Simulation summary

Formula & Space group & System & Theory & Remark & Result \\
\hline
copper fluoride CuF3 & - & point defect Br_F in a sheet, 1 in 24 & HSE06 hybrid DFT & - & calculated largest energy gap near the Fermi level 2.017 eV \\
Ca7Mg2N6 & C2/m & O substituting for N (5-fold site), 1 in 12 & HISS & - & calculated largest energy gap near the Fermi level 1.573 eV; calculated HOMO-LUMO gap 0.722 eV; total spin magnetic moment of the cell 1 μ_B; largest local spin magnetic moment μ_spin 0.041 μ_B \\
tetragonal ordered Sn0.25Si0.25Ge0.5 & P-4m2, #115 & point defect Sb_Sn (site 1 of 2), 12.5% Sb & HSE06 hybrid DFT & - & calculated largest energy gap near the Fermi level 0.328 eV; calculated HOMO-LUMO gap 0.000 eV \\
rhombohedral cesium potassium gold antimonide CsK2Au3Sb2 & R-3m, #166 & point defect Cs_K^×, 32-atom cell & mBJ & - & calculated largest energy gap near the Fermi level 1.439 eV; calculated HOMO-LUMO gap 1.439 eV \\
monoclinic NbOBrI2 & C2, #5 & - & r²SCAN+D3(BJ) & - & calculated largest energy gap near the Fermi level 1.308 eV; calculated HOMO-LUMO gap 1.308 eV \\
B3P2As & P3m1 & neutral B vacancy (next to 1 As and 3 P), 24-atom cell & LAK & - & calculated largest energy gap near the Fermi level 0.763 eV; calculated HOMO-LUMO gap 0.000 eV \\
monoclinic BaSbSe2F & P2_1/c, #14 & point defect Rb_Ba, 1 in 8 & HSE06+D3(BJ) & - & calculated largest energy gap near the Fermi level 1.764 eV; calculated HOMO-LUMO gap 0.000 eV \\
tetragonal Al3PAs2 & I-4m2, #119 & point defect Ge_Al (next to 2 As and 2 P), 1 in 15 & SCAN & - & calculated largest energy gap near the Fermi level 1.667 eV; calculated HOMO-LUMO gap 0.000 eV \\
trigonal ordered Ga0.5Al0.5As0.5Sb0.5 & P3m1, #156 & point defect Al_As^×, 36-atom cell & PBEsol0 & doubtful & calculated largest energy gap near the Fermi level 0.633 eV; calculated HOMO-LUMO gap 0.633 eV \\
orthorhombic sodium mercury bromide Na2HgBr4 & Cmmm, #65 & point defect v_Na^×, 28-atom cell & HSE06 hybrid DFT & - & calculated largest energy gap near the Fermi level 2.853 eV; calculated HOMO-LUMO gap 0.000 eV; total spin magnetic moment of the cell 1 μ_B; largest local spin magnetic moment μ_spin 0.116 μ_B \\
monoclinic Ga5Al3N7P & Cm, #8 & point defect In_Al (site 2 of 3), 1 in 6 & HSE06 hybrid DFT & - & calculated largest energy gap near the Fermi level 0.793 eV; calculated HOMO-LUMO gap 0.793 eV \\
LiLa2AuO2Te2 & P-4m2 & F substituting for O (site 2 of 2), 1 in 8 & PBEsol+D3(BJ) & - & calculated largest energy gap near the Fermi level 1.188 eV; calculated HOMO-LUMO gap 0.000 eV \\
monoclinic ordered In0.6Ga0.4P & Cm, #8 & point defect Al_In (site 1 of 3), 1 in 9 & HSE06 hybrid DFT & - & calculated largest energy gap near the Fermi level 1.933 eV; calculated HOMO-LUMO gap 1.933 eV \\
cubic CaSiO3 perovskite & Pm-3m, #221 & point defect Y_Ca, 7.14% Y & TASK & doubtful: the cell's symmetry or starting geometry may have kept it from a lower structure & calculated largest energy gap near the Fermi level 6.247 eV \\
rhombohedral NaZnSeH & R-3m, #166 & - & HSE06 hybrid DFT & - & calculated largest energy gap near the Fermi level 3.300 eV; calculated HOMO-LUMO gap 3.300 eV \\
rhombohedral Na3MoO3F3 & R3, #146 & point defect He_i^×, 30-atom cell & r²SCAN+rVV10 & - & calculated largest energy gap near the Fermi level 4.382 eV; calculated HOMO-LUMO gap 4.382 eV \\